DFT results

monoclinic Br₆MgSr₂ (space group #14) by r²SCAN+rVV10 -> mean Bader charge (Sr) 1.61 e, mean Bader charge (Mg) 1.71 e, mean Bader charge (Br) -0.82 e
8H-CSi by GW (G0W0 from r²SCAN) -> calculated band gap 3.01 eV; vs experimental value: band gap = 2.86 eV (8H, indirect, exciton gap)
tetragonal Bi₄GaSr₄ (space group #137) by r²SCAN+rVV10 -> absorption of a small sphere in water (400 to 700 nm) 11 μm²/μm³, absorption of a small sphere in water (700 to 1350 nm) 5.7 μm²/μm³
LaNbSi (space group P4/nmm) by r²SCAN -> mean Bader basin volume (La) 26.3 Å³, mean Bader basin volume (Nb) 17.8 Å³, mean Bader basin volume (Si) 26.1 Å³